Simulation summary

gas-phase abstraction MoH2(EtCp)2 + H → MoH2(cyclo[C(CH2CH2)CHCHCHCH])(EtCp) + H2; ωB97X-D3(BJ); Hirshfeld charge on the Mo in the first product 0.35 e; H-H distance (new bond in the second product) 0.76 Å; H-H Mayer bond order (new bond in the second product) 1.00